Simulation summary

Sb_Ge in beta-molybdenum digermanide (on 1 of 18 sublattice sites) was studied in MACE-MPA-0 (machine-learned potential), where its substitution energy E_sub equals 0.97 eV.